monoclinic Y7ScO12 (C2/c) was studied in r²SCAN, where its volume per atom equals 14.5 Å^3/atom.